orthorhombic YMnO₃ (space group Pnma, #62); r2SCAN+U+rVV10; calculated smallest direct band-gap energy E_g,dir 0.48 eV; vs experiment: YMnO3 (hexagonal, P63cm): optical gap 1.28 eV (single crystal, 298 K, absorption edge)
KBiFe₂O₅ (space group Pbcn, #60); r2SCAN+rVV10; calculated smallest direct band-gap energy E_g,dir 2.57 eV; vs experiment: KBiFe2O5 (orthorhombic, brownmillerite family, Pna21): band gap 1.59 eV (direct)
K₂CuTaS₄ (space group Fddd, #70); HSE06 hybrid DFT; calculated smallest direct band-gap energy E_g,dir 3.25 eV; mass per unit volume 3.42 g/cm^3; energy relative to competing phases 13 meV atom⁻¹
GeH2Br2 (space group P21); rev-vdW-DF2; calculated smallest direct band-gap energy E_g,dir 3.49 eV
Ag₂TeCl₆ (space group P-31m, #162); r2SCAN+rVV10; calculated smallest direct band-gap energy E_g,dir 1.90 eV
PtPoO₄ (space group P2₁/c, #14); r2SCAN+rVV10; calculated smallest direct band-gap energy E_g,dir 1.14 eV
ordered HfBr₁.₅Cl₁.₅ (space group Pmmn, #59); HSE06 hybrid DFT; calculated smallest direct band-gap energy E_g,dir 0.82 eV
MgAl₂Se₄ (space group I-4, #82); HSE06 hybrid DFT; calculated smallest direct band-gap energy E_g,dir 3.78 eV
LiBaSb (space group P-62m); HSEsol; calculated smallest direct band-gap energy E_g,dir 1.14 eV; calculated band gap with SOC 1.01 eV; mass per unit volume 4.71 g/cm^3; energy relative to competing phases 58 meV atom⁻¹
AgI₂ (space group R-3m, #166); HSE06 hybrid DFT; calculated smallest direct band-gap energy E_g,dir 1.06 eV
MnFe2Se4 (space group I-42m); HSE06 hybrid DFT; calculated smallest direct band-gap energy E_g,dir 1.69 eV
NH₄Cl₅ (space group Imm2, #44); r2SCAN+D4; calculated smallest direct band-gap energy E_g,dir 3.03 eV